Computed values

Calculations on miassite (Rh17S15) with r2SCAN, with the LDA for the positron yield a defect-free positron lifetime τ_bulk of 148 ps.
Calculations on TaGe (P213) with r2SCAN, with the LDA for the positron yield a defect-free positron lifetime τ_bulk of 127 ps.
Calculations on rhombohedral N1 Zr3 (R-3c, No. 167) with r2SCAN, with the LDA for the positron yield a defect-free positron lifetime τ_bulk of 159 ps.